First-principles data

Calculations on WGeO4 (Pnna) with r2SCAN (remark: doubtful: it includes the strain energy of another functional's geometry) yield a formation energy per atom of -1.95 eV/atom.
Calculations on TiTa2NiSi4 (Pmm2) with PBEsol yield a formation energy per atom of -0.38 eV/atom.
With LDA, we obtain for NiAgCu2 (P2/m) (remark: doubtful: it includes the strain energy of another functional's geometry) a formation energy per atom of 0.16 eV/atom.
With rMS-RPBEl, we obtain for CoIrNi4Zn2C2 (I4/mmm) a formation energy per atom of 0.02 eV/atom.